grossite (CaAl₄O₇), gap: HSE06, wavelength: 589, thickness: 500 by r²SCAN+rVV10 with independent particles and HSE06's gap, at long wavelengths → static refractive index in the independent-particle approximation 1.61, static birefringence Δn (IPA) 0.021 [expt.: refractive index = 1.64 (single crystal, approximate, 0.4% Nd), size of the birefringence = 0.035 (monoclinic, single crystal, at 589 nm)]
Na2CaSb4O12 (R-3) by r²SCAN → atomic volume 13 Å3/atom